Simulation summary

When substitutional Ge on the Zn site in zinc selenide (ZnSe) (charge 0) is calculated with r²SCAN, the Bader charge of Se (mean over 4 atoms 2.7 Å from the defect's centre) is -0.80 e, the Bader charge of Zn (mean over 11 atoms 4.1 Å from the defect's centre) is 0.81 e and the Bader charge of Se (mean over 4 atoms 4.7 Å from the defect's centre) is -0.81 e.